HSE06 on r2SCAN geometries gives an In atom (bonded to 6 O; 3.91 Å from the defect) at interstitial H (charge -1; as H on metal; nearest metals In at 1.8 Å, Zn at 2.1 Å, In at 2.8 Å, Ga at 3.1 Å and Zn at 3.3 Å) in a-InGaZnO4 obtained at a quenching rate of 270 K ps⁻¹ (remark: such values missed their lab check, which had only other elements; a learned potential made the glass; usually not the lowest form at this charge; includes a lasting rearrangement of the glass) a ¹¹⁵In NMR quadrupolar coupling parameter C_Q of -250 MHz.

LDA on r2SCAN+rVV10 geometries predicts that a freestanding polar orthorhombic (Pmn2_1) HfO2 (011) slab with 5 cation layers (indexed on a 3.4 × 5.1 × 3.8 Å cell, with 2 H2O taken up on each face per 43 Å² cell, faces named by its polarization as cut) (remark: not checked against measurements; the film left that phase as it relaxed, and what it became depends on the search; sensitive to the arrangement of H) has an E_vac at the face with positive polarisation charge referenced to E_vac at the face with negative polarisation charge of 0.39 eV.

rev-vdW-DF2//r2SCAN+rVV10 predicts that the reaction O-H* + Ru(C6H6)(chd) → O-Ru(C6H6)(chd·H)* (Ru(C6H6)(chd) = (benzene)(1,3-cyclohexadiene)ruthenium) on a-SiO2 slab with 4.1 surface OH per nm² (supercell area of 1.45 nm²) (remark: r2SCAN+rVV10 missed its lab check on barriers; a lower path may exist; one patch of a glass that a learned potential made; the slab has a lower form) has an energy barrier with respect to the adsorbed state of 0.73 eV and a ΔE‡ relative to the separated reactants of -0.23 eV.

r2SCAN predicts that Cl at the (11-22)[1-100] symmetric tilt grain boundary of hcp Ru (solute on the most highly compressed Ru site, 0.95 nm² of boundary per solute atom) (remark: this method missed its lab check) has an energy of the segregated solute minus that of the solute on a substitutional site in bulk Ru of -0.16 eV.

ωB97M-V//PBE0-D3(BJ) in PySCF predicts that the gas-phase reaction AlH(CH3)Cl → Al(CH2)Cl + H2 (remark: this method missed its lab check on main-group barriers) has an activation enthalpy at 298 K (one step) of 316.2 kJ mol⁻¹.

ωB97M-V//r2SCAN+rVV10 gives XeF2/Si(100)-(2×1)-F (one F bonded to each dimer atom) (coverage 0.85 per nm², reacted: split into Xe (unbound) and 2 × F (on Si), 2 Xe-F bonds opened) (remark: not checked against measurements; other products may be lower) a ΔE_ads, reactive, from the gas phase (exothermic < 0) of -7.64 eV.